With DFT-PBEsol, we obtain for MgZn4S4Se [R3m] a directionally averaged hole effective mass (harmonic mean) of 0.404 m₀. Calculations on MgSn4Se3Te2 [Cm] with mBJ yield a directionally averaged hole effective mass (harmonic mean) of 0.135 m₀. Calculations on InAlS3 [Cc] with DFT-r2SCAN yield a directionally averaged hole effective mass (harmonic mean) of 1.399 m₀. Calculations on Sc2InGa2N5 [Cm] with DFT-PBE yield a directionally averaged hole effective mass (harmonic mean) of 0.501 m₀.